Calculated properties

[r²SCAN] vacancy-compensated Al-doped Pca2₁ ZrO₂, Al on 6.25% of cation sites and vacancies on 1.56% of O sites, polar-phase (001) in-plane lattice, ε∥ = -3%, this phase in its lowest-energy epitaxial orientation, single quasirandom Zr₃₀Al₂O₆₃ supercell (remark: not checked against measurements): total energy relative to the ferroelectric orthorhombic (Pca2_1) film = -52.1 meV per formula unit
[B3LYP-D4/C-PCM] the aqueous oxidation of the Si-H bond of SiH2F-H by H2O2, 3 further explicit waters, etchant at 1 mol/L, multistep oxidation (remark: this method missed its lab check): ΔG(lower → upper point) at T = 25 °C using the barrier-determining pair from ωB97M-V = 88.7 kJ/mol
[harmonic transition-state theory on optB88-vdW//rev-vdW-DF2] SiClF₃* → SiF₃* + Cl* on Ni/Si-terminated NiSi(111) (remark: the same calculation in rev-vdW-DF2 missed its lab check on barriers): log10 of the forward rate coefficient in s⁻¹ at 200 °C = 6.8, log10 of the forward rate coefficient in s⁻¹ at 300 °C = 7.7, log10 of the forward rate coefficient in s⁻¹ at 400 °C = 8.4, log10(k_rev/s⁻¹) at 300 °C, per site at unit coverages = -3.4, common logarithm of the reaction probability per molecule striking the surface from the gas at 300 °C = -5.0
[r²SCAN] V_GaH_2 near the interface of amorphous SiO₂ on amorphous InGaZnO₄, depth in a-InGaZnO₄ = 2.6 Å, relative to interface 1 (remark: one site in one model; the glass itself may hold the carrier; includes a wider rearrangement of the stack; the same calculation in HSE06 missed its lab check): ε(+1/-1) − E_VBM, a-InGaZnO₄ = 0.37 eV
[ωB97M-V/C-PCM//B3LYP-D4] the aqueous cleavage of the Si-N bond of Si(NH2)3-NHSiH3 (a cluster model of silicon nitride) by water (helped by acetic acid), 3 further explicit waters, etchant at 1 mol/L, associative path (remark: this method missed its lab check; ωB97M-V's Si-N barriers are far below those from measured etch rates): Gibbs free energy of activation ΔG‡ at 25 °C for the greatest climb from the reactants or any previously reached minimum = 46.4 kJ/mol, log₁₀(k_TST/s⁻¹) per bond (25 °C, [etchant] = 1 M) = 4.7
[rev-vdW-DF2] alpha-cristobalite SiO₂ (101) surface carrying 4.9 × 10¹⁴ single silanols/cm², band of the Si-O stretch of OH bonded to Hf and Si (mixed with the motion of the slab's own bonds; one mode per cell) at the reacting site after the step Hf-O-H* + SiH3(NiPr2) → Hf-O-SiH3* + HNiPr2 (earlier: HfCl4 binds at O-H and loses Cl as HCl, then H2O replaces the grafted group's Cl with OH, releasing HCl (three times)), 1.6 nm² per periodic cell (remark: such values missed their lab check in r2SCAN+rVV10; the product may have lower forms): harmonic normal-mode frequency = 822 cm^-1
[rev-vdW-DF2] one sulfur atom incorporated on the nickel sublattice of NiAl at 4.2 Å below the Al/Ni-terminated (110) face (remark: this method missed its lab check on pure metals): energy of substituting sulfur from gaseous H₂S less H₂ for nickel, with the removed atom going to ferromagnetic solid nickel = 2.32 eV
[r2SCAN+rVV10] polar o-phase (Pca21) Hf₀.₅Zr₀.₅O₂ (111) film with 8 layers of metal ions and vacuum on both sides, polar direction c, Hf/Zr/Hf/Zr plane sequence, per 45 Å² cell the positive face gains 1 F⁻ and the negative face has as many O replaced with F (remark: not checked against measurements): Δd_1,2/d_bulk (cation layers counted from the positive-polarization face) = 0.2 %, Δd_2,3/d_bulk (cation layers counted from the positive-polarization face) = -0.2 %, Δd_3,4/d_bulk (cation layers counted from the positive-polarization face) = -0.1 %, Δd_4,5/d_bulk (cation layers counted from the positive-polarization face) = -0.1 %, Δd_5,6/d_bulk (cation layers counted from the positive-polarization face) = -0.1 %, Δd_6,7/d_bulk (cation layers counted from the positive-polarization face) = 0.1 %
[r2SCAN ΔSCF on r2SCAN+rVV10 geometries] TiN(100) (clean surface), surface Ti atom (bonded to 5 N, and to O of the adsorbate; 0.1 Å above the adsorbate-free surface's top heavy atom; one of 2 alike) beside the adsorbed product of the step MoO2Cl* → MoO2* + Cl* (earlier: MoO2Cl2 dissociates at its bond to Cl), surface concentration Γ = 0.86 nm⁻² (remark: its lab check passed, but had no case like this; the product may have lower forms): Ti 2p3/2 core-level shift with respect to the substrate line = 0.47 eV, initial-state contribution to the substrate-referenced titanium 2p3/2 binding-energy shift = 0.53 eV, final-state term of ΔEB(Ti 2p3/2) relative to the substrate peak = -0.06 eV
[LAK ΔSCF on r2SCAN geometries] low-density amorphous InGaZnO₄ (5.24 g/cm³), Zn atom (neighbours O at 1.98, 1.99 and 2.01 Å; H at 1.73 Å; nearest metal Ga at 3.13 Å; 1.73 Å from the defect) at interstitial H (charge -1; as H on metal; nearest metals Zn at 1.7 Å, Zn at 1.8 Å, Zn at 3.5 Å, Ga at 3.6 Å and In at 3.7 Å) (remark: not checked against measurements; a learned potential made the glass; usually not the lowest form at this charge; includes a lasting rearrangement of the glass; without the cell's charged background, about 0.2 eV higher per unit of positive charge): ΔBE(Zn 2p) relative to the Zn mean in the defect-free film = -0.56 eV
[PBEsol ΔSCF on r2SCAN+rVV10 geometries] bare α-Al₂O₃ (0001) substrate, F atom (bonded to Al of the surface; F-surface Al 1.66 Å) of reacted MoF6 (split into F4Mo (on Al and O) and 2 × F (on Al)), surface concentration Γ = 0.73 nm⁻² (remark: its lab check passed, but had no case like this; other products may be lower): F 1s XPS peak position on a binding-energy scale zeroed at the adsorbate-free surface's vacuum level and calibrated with one measured line = 688.94 eV
[HISS] amorphous indium gallium oxide (In:Ga = 2:1 in atomic ratio) with interstitial hydrogen, site-averaged value (remark: a learned potential made the glass; leaves out levels buried in the valence band, so may be too shallow): filled Kohn-Sham level of H relative to the conduction band minimum, charge -1 = -2.75 eV
[HSE] zincblende Si₀.₅Ge₀.₅ in No. 216, point defect P(Si), ordered phase of the alloy, minimum-energy defect configuration at each q (remark: the same atoms are lower as another defect; not checked against measurements): formation energy change ΔE_form at the VBM for defect charge +1 and a -1.5% hydrostatic change in cell volume = -8 meV, formation energy change ΔE_form at the VBM for defect charge +1 and a +1.5% hydrostatic change in cell volume = 8 meV, strain-induced shift in formation energy under -2% in-plane biaxial strain on (001), q = +1, EF = E_VBM = 82 meV, strain-induced shift in formation energy under +2% in-plane biaxial strain on (001), q = +1, EF = E_VBM = 183 meV, change in defect formation energy at -1% strain under uniaxial stress along [110], charge state +1, Fermi level at the VBM = 68 meV, change in defect formation energy at +1% strain under uniaxial stress along [110], charge state +1, Fermi level at the VBM = 44 meV
[r2SCAN+rVV10] W(CO)₆ adsorbed on the β-Si₃N₄(0001) surface bearing 6.0 F and 6.0 NH groups per nm², undissociated, 0.67 molecules/nm²: net Bader charge of the adsorbate = 0.01 e, adsorption-induced vacuum level shift = -0.10 eV
[r2SCAN-D4//ωB97X-D3(BJ)] gas-phase dissociation Zn(OH)(acac) → Zn(OH) + acac, acac: acetylacetonato (remark: not checked against measurements): bond strength (BDE, 0 K) = 4.01 eV
[r2SCAN + harmonic transition-state theory] titanium aluminide in No. 123, F interstitial migration, least favorable direction for diffusion, contained in the (001) plane (remark: not checked against measurements; run without spin, though r2SCAN would give the crystal moments): log10 of the diffusion coefficient in m²/s at 100 °C = -16.0, log10 of the diffusion coefficient in m²/s at 400 °C = -11.8, log10 of the diffusion coefficient in m²/s at 800 °C = -9.8, apparent activation energy of the diffusion coefficient at 400 °C = 0.70 eV, log10 of the diffusion pre-exponential factor D0 (m²/s) at 400 °C = -6.5